Computed values

Crystal & Space group & System & Theory & Remark & Highest spin moment of any atom [μB] \\
\hline
ScMnAsO & P4/nmm & neutral vacant Mn site, calculated in a cell of 32 atoms & HISS & - & 4.372 \\
Cs2UBr6 & Fm-3m & (111) surface, 6.4 Å film & r2SCAN & doubtful: the run may have ended in a false, metastable or unconverged electronic or spin state & 0.041 \\
InTaO$_4$ & C2/m & W incorporated on the Ta sublattice, on 1 of 6 sublattice sites & HSE06 & doubtful: two programs disagree under PBEsol & 0.431 \\
GdZnPO(11-20) & R-3m & 3.9-Å-thick slab & PBEsol & - & 6.787 \\
Hf2TiVO8 & Pmmm & - & vdW-DF2 & - & 1.015 \\
PVS4 & C2/m & sheet, 1 layer & r2SCAN+D3(BJ) & - & 1.800 \\
CoOsF$_6$(11-20) & R-3 & 7.8-Å-thick slab & PBEsol & - & 2.669 \\
wurtzite-derived BeSiN$_2$ & - & W incorporated on the Si sublattice, on 1 of 16 sublattice sites & PBEsol & doubtful: two programs disagree under PBEsol & 0.826 \\
2H-SnS$_2$ & - & Bi incorporated on the Sn sublattice, on 1 of 9 sublattice sites & r2SCAN+D3(BJ) & - & 0.086 \\
MoCo$_8$ & I4/mmm & - & HSE06 & - & 1.986 \\
MgSnF$_6$ & R-3 & Bi incorporated on the Sn sublattice, on 1 of 4 sublattice sites & DSH & doubtful: differences from other cells or methods may come from unequal k-meshes, smearings or other settings & 0.353 \\
H2CuSe2O6 & P21/c & Ag substituting for Cu, 1 in 4 & PBEsol & not the ground state & 0.615 \\